Simulation summary

Bi2ScAlO6 in P4/mmm
functional: revPBE
average electron effective mass: 0.17 m0

BeMgSe2 in P63mc
functional: PBEsol
average electron effective mass: 0.20 m0

PbMgFeH6 in F-43m, at 12 GPa
functional: PBE
remark: doubtful: the gap is so narrow that the bands may be inverted
average electron effective mass: 0.67 m0

HfSnS4 in P-3m1
functional: LDA+SOC
average electron effective mass: 0.42 m0

Y2Si2O7 (YPS) in P21/m, uniaxial [100] strain of +1%
functional: PBEsol
average electron effective mass: 0.48 m0

Sn3GeSi2N8 in C2, under uniaxial strain of +1.6% in the [010] direction, other dimensions fixed
functional: WC
average electron effective mass: 0.18 m0

Na3Cl2Br in Immm
functional: PBE
average electron effective mass: 0.37 m0

SnLiKN2 in P-4m2
functional: PBE
average electron effective mass: 0.20 m0

Al2LuLaO6 in I-42m, (001) plane strained biaxially by +1.5%, remaining dimensions unchanged
functional: PBE
average electron effective mass: 0.80 m0

LuKTe2 in I4/mcm, on the lattice of LuTlTe2
functional: PBEsol
average electron effective mass: 1.05 m0

Pt2SnS6 in P-31m, ε_biax = +1% in the (0001) plane
functional: LDA
average electron effective mass: 0.68 m0

KHF2 in I4/mcm, -0.75% uniaxial strain along [100]
functional: LDA
average electron effective mass: 0.56 m0

Sn2GeSiO8 in Pmmm
functional: vdW-DF-C09
average electron effective mass: 0.19 m0

AlGaO3 in R3c, ε_biax = -3% in the (0001) plane
functional: PBE+D3(BJ)
average electron effective mass: 0.35 m0

InCsO2 in P63/mmc
functional: PBEsol
average electron effective mass: 0.28 m0

wurtzite GaP in P63mc, -1% biaxial strain in the (0001) plane
functional: TASK
average electron effective mass: 0.34 m0
measured: GaP (F-43m): electron mass 0.25 m_e (n-type, cyclotron mass, B along [100], pulsed-field cyclotron resonance)